DFT results

DFT-PBEsol predicts that the band of the antisymmetric deformation of SiH3 bonded to Si (2 modes per cell) at the reacting site after the step Si2H6(g) → Si2H5* + H* (at an adatom and the nearest rest atom (bare Si and bare Si)) on clean Si(111)-2×2 with adatoms (lateral cell size 1.5 nm²) (remark: not checked against measurements; the product may have lower forms) has a per-cell infrared absorption intensity for light polarized normal to the surface of 42 km/mol. DFT-PBEsol gives the band of the bend of CH bonded to two C (mixed with the C-C stretch of CH bonded to two C; the highest in wavenumber of 6 such; one mode per cell) at the reacting site after the step O-H* + SiPh(OMe)3 → O-SiPh(OMe)2* + MeOH on amorphous SiO2 with a surface OH density of 4.1 nm⁻² (lateral cell size 1.5 nm²) (remark: not checked against measurements; one small patch, and a learned potential made the glass; the product may have lower forms) a per-cell infrared absorption intensity for light polarized normal to the surface of 0.2 km/mol.